With DFT (r2SCAN), we obtain for the (013) facet of orthorhombic MnFe4 (#69) a WF of 3.83 eV. With DFT (r2SCAN), we obtain for the (20-1) facet of monoclinic MnVTe3 (#11) a WF of 5.09 eV. Calculations on the (001) surface of CoTi2S4 (C2/m) with DFT (r2SCAN) yield a WF of 4.85 eV. With DFT (r2SCAN), we obtain for the (310) surface of MnIn4 (Im-3m) a WF of 3.91 eV. Calculations on the (111) facet of orthorhombic FeIr5 (#65) with r²SCAN+rVV10 yield a WF of 5.00 eV. Calculations on the (321) facet of CsCl-type CaHg (#221) with DFT (r2SCAN) yield a WF of 3.02 eV. With DFT-PBEsol, we obtain for the (110) facet of orthorhombic ThNi5P2 (#71) (no spin) a WF of 3.50 eV. With DFT (r2SCAN), we obtain for the (001) facet of orthorhombic LiSrGe2 (#62) a WF of 2.92 eV. Calculations on the (130) facet of orthorhombic Ti3IrN (#63) with DFT-PBEsol yield a WF of 4.23 eV. Calculations on the (001) facet of monoclinic Nd3Pt8Ga3 (#12) with DFT (r2SCAN) yield a WF of 4.05 eV. Calculations on the (10-10) facet of hexagonal Th2TcAl3 (#194) with DFT (r2SCAN) yield a WF of 3.07 eV. With DFT (r2SCAN), we obtain for the (110) facet of tetragonal NaTlBi2 (#123) a WF of 3.61 eV. Calculations on the (101) facet of tetragonal HfNi2Al5 (#139) (no spin) with DFT (r2SCAN) yield a WF of 4.50 eV. Calculations on the (001) facet of tetragonal Ta5GaB2 (#140) with DFT (r2SCAN) yield a WF of 4.75 eV. With DFT (r2SCAN), we obtain for the (130) facet of tetragonal Zr3S (#86) a WF of 3.21 eV. Calculations on the (10-10) surface of Zr2ZnC (P63/mmc) with DFT (r2SCAN) yield a WF of 3.25 eV. With DFT (r2SCAN), we obtain for the (20-1) surface of Nb2PdSe6 (C2/m) a WF of 5.32 eV. With DFT (r2SCAN), we obtain for the (210) facet of half-Heusler LiInSn a WF of 4.07 eV. With DFT (r2SCAN), we obtain for the (10-10) surface of Hf6CoGa2 (P-62m) a WF of 4.06 eV. With DFT (r2SCAN), we obtain for the (101) facet of tetragonal Ce2Rh4Pt2B (#139) a WF of 4.27 eV. Calculations on the (112) surface of Ag2Au2In (C2/m) with DFT (r2SCAN) yield a WF of 4.61 eV. With DFT (r2SCAN), we obtain for the (001) facet of orthorhombic LiV2N3 (#63) a WF of 3.92 eV. With DFT (r2SCAN), we obtain for the (110) facet of cubic ScCoNiSn (#216) a WF of 4.05 eV. With DFT (r2SCAN), we obtain for the (310) facet of monoclinic Ni4Pt5 (#12) a WF of 5.15 eV. With DFT (r2SCAN), we obtain for the (012) facet of monoclinic Zr2ZnAs (#11) a WF of 3.96 eV. Calculations on the (01-15) facet of rhombohedral FeCo (#166) with DFT (r2SCAN) yield a WF of 4.43 eV. Calculations on the (101) facet of L10 TiGa with DFT (r2SCAN) yield a WF of 4.36 eV. Calculations on the (112) surface of Ni5GaAs (P4/mmm) (no spin) with DFT (r2SCAN) yield a WF of 4.86 eV. With DFT (r2SCAN), we obtain for the (10-12) surface of C14 Laves phase ScTc2 (P63/mmc) a WF of 3.74 eV. Calculations on the (010) facet of orthorhombic Co3Ga2Ge (#65) with DFT (r2SCAN) yield a WF of 4.72 eV. Calculations on the (11-20) facet of rhombohedral Fe5Co4Ge (#166) with DFT (r2SCAN) yield a WF of 4.81 eV. Calculations on the (110) surface of HgIn2Te2 (Ibam) with DFT (r2SCAN) yield a WF of 4.58 eV.